Within HSE06 hybrid DFT, ZrO2 (polar orthorhombic, No. 29) doped with Y and Ta on 3.12% and 3.12% of the cation sites respectively (zero external stress, one Zr30YTaO64 SQS supercell, one domain, index 1 for the long axis and 3 for the polar axis, pointing along P relative to fluorite) (remark: not checked against measurements) is found to have a C44 of 89 GPa, a C55 of 81 GPa and a C66 of 120 GPa.

Within r2SCAN meta-GGA, the polar Pca2₁ phase of ZrO2 with 6.25 cat.% Ti (zero external stress, one Zr30Ti2O64 SQS supercell, one domain, index 1 for the long axis and 3 for the polar axis, pointing along P relative to fluorite) (remark: not checked against measurements) is found to have a C44 of 80 GPa, a C55 of 68 GPa and a C66 of 112 GPa.

Within DFT (PBEsol), Nb-doped polar orthorhombic (Pca2_1) Hf0.5Zr0.5O2 with Nb on 12.5% of the cation sites and compensating vacancies on 3.12% of the cation sites (zero external stress, one Zr14Hf13Nb4O64 SQS supercell, one domain, index 1 for the long axis and 3 for the polar axis, pointing along P relative to fluorite) (remark: not checked against measurements) is found to have a C44 of 74 GPa, a C55 of 79 GPa and a C66 of 116 GPa.

Within r²SCAN+rVV10, Pca2_1 ZrO2:(La,Gd) with 6.25% La and 6.25% Gd on the cation sublattice and 3.12% charge-compensating V_O on the O sublattice (zero external stress, one Zr28La2Gd2O62 SQS supercell, one domain, index 1 for the long axis and 3 for the polar axis, pointing along P relative to fluorite) (remark: not checked against measurements; the polar phase is strongly distorted) is found to have a C44 of 54 GPa, a C55 of 52 GPa and a C66 of 72 GPa.

vacancy-compensated Sc-doped Pca2₁ Hf0.5Zr0.5O2, Sc on 12.5% of cation sites and vacancies on 3.12% of O sites (zero external stress, one Hf14Zr14Sc4O62 SQS supercell, one domain, index 1 for the long axis and 3 for the polar axis, pointing along P relative to fluorite) was studied in HSE06 hybrid DFT (remark: not checked against measurements), where its C44 equals 74 GPa, its C55 equals 54 GPa and its C66 equals 91 GPa.

Within r²SCAN+rVV10, vacancy-compensated In-doped Pca2₁ HfO2, In on 12.5% of cation sites and vacancies on 3.12% of O sites (zero external stress, one Hf28In4O62 SQS supercell, one domain, index 1 for the long axis and 3 for the polar axis, pointing along P relative to fluorite) (remark: not checked against measurements) is found to have a C44 of 83 GPa, a C55 of 76 GPa and a C66 of 113 GPa.

polar orthorhombic (Pca21) ZrO2 with Sb on 18.8% of the cation sites and compensating vacancies on 4.69% of the O sites (stress-free, one quasi-random Zr26Sb6O61 cell, single domain, axis 1 the long one and 3 along the polarization as counted from fluorite) was studied in DFT-LDA (remark: not checked against measurements), where its C44 equals 73 GPa, its C55 equals 64 GPa and its C66 equals 95 GPa.

Hf0.5Zr0.5O2 in the polar orthorhombic Pca2_1 structure with Al replacing 6.25% of the cations and O vacancies on 1.56% (compensating) and 1.56% (uncompensated) of the O sites (zero external stress, one Hf15Zr15Al2O62 SQS supercell, one domain, index 1 for the long axis and 3 for the polar axis, pointing along P relative to fluorite) was studied in DFT-LDA (remark: not checked against measurements), where its C44 equals 75 GPa, its C55 equals 75 GPa and its C66 equals 117 GPa.

Within r2SCAN meta-GGA, polar orthorhombic (Pca21) Hf0.75Zr0.25O2 with La on 6.25% of the cation sites and compensating vacancies on 1.56% of the O sites (stress-free, one quasi-random Hf23Zr7La2O63 cell, single domain, axis 1 the long one and 3 along the polarization as counted from fluorite) (remark: not checked against measurements) is found to have a C44 of 88 GPa, a C55 of 78 GPa and a C66 of 112 GPa.

Within DFT (PBEsol), FE-phase ZrO2 (Pca21) with [Y] = 6.25% of cation sites, compensating [V_O] = 1.56% of O sites and the dopants filling consecutive cation c-planes one by one (stress-free Zr30Y2O63 cell, monodomain, 1 = long axis, 3 = polarization direction with fluorite as the nonpolar reference) (remark: not checked against measurements) is found to have a C44 of 69 GPa, a C55 of 67 GPa and a C66 of 99 GPa.

Within DFT (PBEsol), polar orthorhombic (Pca21) HfO2 with Er on 18.8% of the cation sites and compensating vacancies on 4.69% of the O sites (stress-free, one quasi-random Hf26Er6O61 cell, single domain, axis 1 the long one and 3 along the polarization as counted from fluorite) (remark: not checked against measurements; the polar phase is strongly distorted) is found to have a C44 of 69 GPa, a C55 of 54 GPa and a C66 of 79 GPa.

polar orthorhombic (Pca21) Hf0.5Zr0.5O2 with Sr on 3.12% of the cation sites and compensating vacancies on 1.56% of the O sites ((111) film at +2% biaxial strain, one quasi-random Zr16Hf15SrO63 cell, single domain, axis 1 the long one and 3 along the polarization as counted from fluorite) was studied in r2SCAN meta-GGA (remark: not checked against measurements), where its C44 equals 79 GPa, its C55 equals 57 GPa and its C66 equals 95 GPa.

Within DFT-LDA, vacancy-compensated Mg-doped Pca2₁ Hf0.5Zr0.5O2, Mg on 3.12% of cation sites and vacancies on 1.56% of O sites (one Zr16Hf15MgO63 quasi-random supercell as a single-domain (111) film, equibiaxial strain of -3%, Voigt axes set with 1 on the long axis and 3 on the polarization vector counted from the fluorite structure) (remark: not checked against measurements) is found to have a C44 of 86 GPa, a C55 of 95 GPa and a C66 of 130 GPa.

polar orthorhombic (Pca21) Hf0.5Zr0.5O2 with Ge on 6.25% of the cation sites and Ti on 6.25% of the cation sites (stress-free, one quasi-random Hf14Zr14Ge2Ti2O64 cell, single domain, axis 1 the long one and 3 along the polarization as counted from fluorite) was studied in r2SCAN meta-GGA (remark: not checked against measurements), where its C44 equals 76 GPa, its C55 equals 28 GPa and its C66 equals 93 GPa.

polar orthorhombic (Pca21) Hf0.5Zr0.5O2 with Ba on 3.12% of the cation sites and compensating vacancies on 1.56% of the O sites ((111) film at -2% biaxial strain, one quasi-random Zr16Hf15BaO63 cell, single domain, axis 1 the long one and 3 along the polarization as counted from fluorite) was studied in r²SCAN+rVV10 (remark: not checked against measurements), where its C44 equals 93 GPa, its C55 equals 97 GPa and its C66 equals 128 GPa.

Within DFT-LDA, polar orthorhombic (Pca21) ZrO2 with Ge on 12.5% of the cation sites, with the dopants filling adjacent cation planes in turn, normal to the polar phase's a axis (stress-free, Zr28Ge4O64 cell, single domain, axis 1 the long one and 3 along the polarization as counted from fluorite) (remark: not checked against measurements) is found to have a C44 of 85 GPa, a C55 of 74 GPa and a C66 of 114 GPa.

vacancy-compensated Pr-doped Pca2₁ HfO2, Pr on 12.5% of cation sites and vacancies on 3.12% of O sites (zero external stress, one Hf28Pr4O62 SQS supercell, one domain, index 1 for the long axis and 3 for the polar axis, pointing along P relative to fluorite) was studied in DFT (PBEsol) (remark: not checked against measurements; the polar phase is strongly distorted), where its C44 equals 73 GPa, its C55 equals 61 GPa and its C66 equals 82 GPa.

Within r2SCAN meta-GGA, polar orthorhombic (Pca21) ZrO2 with Ge on 6.25% of the cation sites and uncompensated vacancies on 1.56% of the O sites (stress-free, one quasi-random Zr30Ge2O63 cell, single domain, axis 1 the long one and 3 along the polarization as counted from fluorite) (remark: not checked against measurements) is found to have a C44 of 76 GPa, a C55 of 65 GPa and a C66 of 100 GPa.

Within DFT (PBEsol), Hf0.5Zr0.5O2 in the polar orthorhombic Pca2_1 structure with La replacing 6.25% of the cations and O vacancies on 1.56% (compensating) and 3.12% (uncompensated) of the O sites (zero external stress, one Hf15Zr15La2O61 SQS supercell, one domain, index 1 for the long axis and 3 for the polar axis, pointing along P relative to fluorite) (remark: not checked against measurements; the gap is narrow, which makes responses unsure) is found to have a C44 of 81 GPa, a C55 of 76 GPa and a C66 of 106 GPa.

Within DFT-LDA, Pca2_1 ZrO2:(Gd,Sc) with 6.25% Gd and 6.25% Sc on the cation sublattice and 3.12% charge-compensating V_O on the O sublattice (zero external stress, one Zr28Gd2Sc2O62 SQS supercell, one domain, index 1 for the long axis and 3 for the polar axis, pointing along P relative to fluorite) (remark: not checked against measurements; a more distorted form of the stress-free polar phase is lower) is found to have a C44 of 68 GPa, a C55 of 67 GPa and a C66 of 96 GPa.

Pca2_1 HfO2:(Gd,Si) with 12.5% Gd and 6.25% Si on the cation sublattice and 3.12% charge-compensating V_O on the O sublattice (zero external stress, one Hf26Gd4Si2O62 SQS supercell, one domain, index 1 for the long axis and 3 for the polar axis, pointing along P relative to fluorite) was studied in r²SCAN+rVV10 (remark: not checked against measurements; the polar phase is strongly distorted), where its C44 equals 65 GPa, its C55 equals 49 GPa and its C66 equals 85 GPa.

Within DFT (PBEsol), the polar Pca2₁ phase of HfO2 with 25 cat.% Ce (zero external stress, one Hf24Ce8O64 SQS supercell, one domain, index 1 for the long axis and 3 for the polar axis, pointing along P relative to fluorite) (remark: not checked against measurements) is found to have a C44 of 75 GPa, a C55 of 69 GPa and a C66 of 98 GPa.

Within r²SCAN+rVV10, vacancy-compensated Ca-doped Pca2₁ ZrO2, Ca on 3.12% of cation sites and vacancies on 1.56% of O sites (one Zr31CaO63 quasi-random supercell as a single-domain (001) film, equibiaxial strain of +2%, Voigt axes set with 1 on the long axis and 3 on the polarization vector counted from the fluorite structure) (remark: not checked against measurements) is found to have a C44 of 77 GPa, a C55 of 62 GPa and a C66 of 92 GPa.

the polar Pca2₁ phase of ZrO2 with 6.25 cat.% Ge (one Zr30Ge2O64 quasi-random supercell as a single-domain (001) film, equibiaxial strain of -3%, Voigt axes set with 1 on the long axis and 3 on the polarization vector counted from the fluorite structure) was studied in DFT-LDA (remark: not checked against measurements), where its C44 equals 85 GPa, its C55 equals 94 GPa and its C66 equals 144 GPa.

vacancy-compensated Mg-doped Pca2₁ HfO2, Mg on 6.25% of cation sites and vacancies on 3.12% of O sites (zero external stress, one Hf30Mg2O62 SQS supercell, one domain, index 1 for the long axis and 3 for the polar axis, pointing along P relative to fluorite) was studied in HSE06 hybrid DFT (remark: not checked against measurements), where its C44 equals 83 GPa, its C55 equals 79 GPa and its C66 equals 109 GPa.

polar orthorhombic (Pca21) Hf0.5Zr0.5O2 with Ti on 3.12% of the cation sites (stress-free, one quasi-random Zr16Hf15TiO64 cell, single domain, axis 1 the long one and 3 along the polarization as counted from fluorite) was studied in DFT (PBEsol) (remark: not checked against measurements), where its C44 equals 85 GPa, its C55 equals 85 GPa and its C66 equals 125 GPa.

Within DFT (PBEsol), HfO2 (polar orthorhombic, No. 29) doped with Al and Nb on 3.12% and 3.12% of the cation sites respectively (zero external stress, one Hf30AlNbO64 SQS supercell, one domain, index 1 for the long axis and 3 for the polar axis, pointing along P relative to fluorite) (remark: not checked against measurements) is found to have a C44 of 87 GPa, a C55 of 87 GPa and a C66 of 125 GPa.

Within HSE06 hybrid DFT, polar orthorhombic (Pca21) ZrO2 with 6.25% Si on the cation sites, the dopants filling adjacent cation planes in turn, normal to the b axis (stress-free Zr30Si2O64 cell, monodomain, 1 = long axis, 3 = polarization direction with fluorite as the nonpolar reference) (remark: not checked against measurements) is found to have a C44 of 71 GPa, a C55 of 50 GPa and a C66 of 90 GPa.

vacancy-compensated La-doped Pca2₁ ZrO2, La on 6.25% of cation sites and vacancies on 1.56% of O sites (one Zr30La2O63 quasi-random supercell as a single-domain (001) film, equibiaxial strain of -2%, Voigt axes set with 1 on the long axis and 3 on the polarization vector counted from the fluorite structure) was studied in r²SCAN+rVV10 (remark: not checked against measurements), where its C44 equals 80 GPa, its C55 equals 81 GPa and its C66 equals 124 GPa.

Within DFT (PBEsol), vacancy-compensated Ba-doped Pca2₁ HfO2, Ba on 3.12% of cation sites and vacancies on 1.56% of O sites (one Hf31BaO63 quasi-random supercell as a single-domain (001) film, equibiaxial strain of +3%, Voigt axes set with 1 on the long axis and 3 on the polarization vector counted from the fluorite structure) (remark: not checked against measurements) is found to have a C44 of 74 GPa, a C55 of 31 GPa and a C66 of 80 GPa.

Within HSE06 hybrid DFT, polar orthorhombic (Pca21) ZrO2 with Gd on 3.12% of the cation sites, Ga on 3.12% of the cation sites and compensating vacancies on 1.56% of the O sites (stress-free, one quasi-random Zr30GdGaO63 cell, single domain, axis 1 the long one and 3 along the polarization as counted from fluorite) (remark: not checked against measurements) is found to have a C44 of 77 GPa, a C55 of 66 GPa and a C66 of 105 GPa.

Within r2SCAN meta-GGA, polar orthorhombic (Pca21) ZrO2 with Y on 12.5% of the cation sites, Ge on 6.25% of the cation sites and compensating vacancies on 3.12% of the O sites (stress-free, one quasi-random Zr26Y4Ge2O62 cell, single domain, axis 1 the long one and 3 along the polarization as counted from fluorite) (remark: not checked against measurements; the polar phase is strongly distorted) is found to have a C44 of 56 GPa, a C55 of 57 GPa and a C66 of 84 GPa.